Calculated properties

Formula & Case & Functional & Remark & Result \\
\hline
bare W(110) slab & H2 adsorbed on a full inhibitor layer of ethanethiol (bound by EtSH → C2H5S* + ½ H2; 6.1 per nm²), lateral cell area: 1.48 nm² & r2SCAN+rVV10 & - & adsorption-induced change in cell dipole moment, positive with the positive end outward 0.00 e Å; adsorption-induced work function change 0.00 eV; ΔZPE for adsorption 0.02 eV; entropy change on adsorption (harmonic approximation, 250 °C, 1 bar) -37 J/(mol K) \\
Mo(cht)(CO)3-dosed a-Ta2O5, 4.7 OH/nm², i.e. Mo(cht)(CO)3 → Mo(cht)(CO)2* + CO & H2 adsorbed, lateral cell area: 1.27 nm² & r2SCAN+rVV10 & one patch of a glass that a learned potential made; the slab has a lower form & adsorption-induced change in cell dipole moment, positive with the positive end outward 0.02 e Å; ΔZPE for adsorption 0.10 eV; entropy change on adsorption (harmonic approximation, 250 °C, 1 bar) -96 J/(mol K) \\